DFT results

m-hafnium oxide, substitutional Mg on the Hf site neighboring a missing O atom (MgHf–VO), O site surrounded by 3 Hf atoms averaging 2.08 Å away, m<sub>tot</sub>(q = 0) = 0 μB, m<sub>tot</sub>(q = -1) = 1 μB, q = 0 not in its ground-state configuration by HISS => mass-weighted displacement ΔQ between the charge states (0/-1) 3.33 amu^½ Å, largest displacement of an atom between the charge states (0/-1) 0.16 Å
loss of one H atom from adsorbed CH<sub>2</sub>N to the Si/Ti-terminated Ti<sub>5</sub>Si<sub>3</sub>(0001) surface, leaving HCN* and H* by RPBE//rev-vdW-DF2 (remark: not checked against measurements; the program warned about an electronic state) => reaction energy (each species adsorbed separately) -1.45 eV
amorphous indium gallium zinc oxide with an atomic ratio of In:Ga:Zn = 1:3:2, O atom (bonded to 1 In, 1 Ga and 2 Zn; 2.74 Å from the defect) at interstitial H (charge -1; as H on metal; nearest metals Ga at 1.8 Å, In at 1.9 Å, Ga at 3.1 Å, Ga at 3.3 Å and Ga at 3.3 Å) by r2SCAN (remark: such values missed their lab check; a learned potential made the glass; usually not the lowest form at this charge; includes a lasting rearrangement of the glass) => quadrupole coupling C_Q of ¹⁷O -1.91 MHz, field-gradient asymmetry η 0.69
six-coordinate site of α-AlF<sub>3</sub>(01-12), reaction Al(Me2amd)* + F* + H(Me2amd)(g) → Al(Me2amd)2* + HF(g) (Me2amd = N,N'-dimethylacetamidinate) at a top Al atom (originally bonded to 6 F), surface unit cell of 1.92 nm² by r2SCAN+rVV10 (remark: not checked against measurements; a state may be metastable) => reaction energy of the ligand's uptake 1.69 eV